1. aqueous species Cr(C₂H₇NO)(C₂H₈NO)(OH)(H₂O)₂³⁺, octahedral, quartet, ligand bound by 2 alcohol OH and 1 amine N, protonated at amine N and coordinated alcohol O ×2; ligand, in any protonation state: ethanolamine: B3LYP-D4/C-PCM with no outer waters shortest bond length from Cr to the ligand's alcohol OH 2.056 Å, longest bond length from Cr to the ligand's alcohol OH 2.061 Å, d(Cr–N_amine) 2.060 Å, Cr–OH distance 1.876 Å, shortest Cr–O(water) distance 2.017 Å, maximum Cr–O distance to coordinated water 2.026 Å